## tetragonal SnCuO2 [No. 99], 2D sheet, layer count 1
PBE+D3(BJ) results
cleavage energy: 0.36 J m⁻²

## tungstenite (WS2) [No. 194], 2D sheet, 4-layer-thick film
rev-vdW-DF2 results
cleavage energy: 0.39 J m⁻²

## trigonal GaInSSe [No. 164], 2D sheet, layer count 1
PBE+D3(BJ) results
cleavage energy: 0.30 J m⁻²

## hexagonal ZrS2 [No. 186], 2D sheet, layer count 1
DFT-LDA results
cleavage energy: 0.26 J m⁻²